Pt₂Ir₂La₂P₃ (I4̄m2, no. 119) by r2SCAN meta-GGA → unscreened free-electron (Drude) plasma energy 2.65 eV, lowest principal unscreened plasma frequency 1.96 eV, energy of the lowest plasmon mode 16.31 eV, solar absorptance at zero transmittance 54 %, visible light transmission (VLT) through a 10 nm film 33 %, energy width ΔE of the hyperbolic window 0.00 eV
Sn₂La₅N₂ (P4/mmm, no. 123) by r²SCAN+rVV10 → unscreened free-electron (Drude) plasma energy 2.17 eV, lowest principal unscreened plasma frequency 1.43 eV, energy of the lowest plasmon mode 11.37 eV, solar absorptance at zero transmittance 59 %, visible light transmission (VLT) through a 10 nm film 30 %, energy width ΔE of the hyperbolic window 0.00 eV
Sc₈NSe₃S₃ (R3̄m, no. 166) by r2SCAN meta-GGA → unscreened free-electron (Drude) plasma energy 2.30 eV, lowest principal unscreened plasma frequency 1.56 eV, energy of the lowest plasmon mode 18.32 eV, Q_LSP (−ε′/ε″) at 633 nm 0.33, solar absorptance at zero transmittance 48 %, visible light transmission (VLT) through a 10 nm film 48 %
Cu₂RuY₃ (P4/mmm, no. 123) by r2SCAN meta-GGA → unscreened free-electron (Drude) plasma energy 4.69 eV, energy of the lowest plasmon mode 11.92 eV, Q_LSP (−ε′/ε″) at 633 nm 0.13, solar absorptance at zero transmittance 42 %, visible light transmission (VLT) through a 10 nm film 32 %, energy width ΔE of the hyperbolic window 0.00 eV
Ru₂LaB₆ (Immm, no. 71) by r2SCAN meta-GGA → unscreened free-electron (Drude) plasma energy 3.84 eV, lowest principal unscreened plasma frequency 3.18 eV, energy of the lowest plasmon mode 16.75 eV, solar absorptance at zero transmittance 46 %, visible light transmission (VLT) through a 10 nm film 26 %, energy width ΔE of the hyperbolic window 0.00 eV
Co2SnP (Pmmn) by r2SCAN meta-GGA → unscreened free-electron (Drude) plasma energy 4.11 eV, lowest principal unscreened plasma frequency 3.65 eV, energy of the lowest plasmon mode 19.46 eV, solar absorptance at zero transmittance 47 %, visible light transmission (VLT) through a 10 nm film 32 %, energy width ΔE of the hyperbolic window 0.00 eV
Ga₃MgY₄ (P4/mmm, no. 123) by r2SCAN meta-GGA → unscreened free-electron (Drude) plasma energy 3.44 eV, energy of the lowest plasmon mode 13.26 eV, Q_LSP (−ε′/ε″) at 633 nm 0.01, solar absorptance at zero transmittance 43 %, visible light transmission (VLT) through a 10 nm film 18 %, energy width ΔE of the hyperbolic window 0.00 eV
NiTaHfP (P2₁/m, no. 11) by r2SCAN meta-GGA → unscreened free-electron (Drude) plasma energy 3.87 eV, lowest principal unscreened plasma frequency 2.68 eV, energy of the lowest plasmon mode 20.34 eV, solar absorptance at zero transmittance 49 %, visible light transmission (VLT) through a 10 nm film 28 %, energy width ΔE of the hyperbolic window 0.00 eV